- Fr2K2OI2 [I4/mmm]: r²SCAN+rVV10 enthalpy of formation -1.5 eV/atom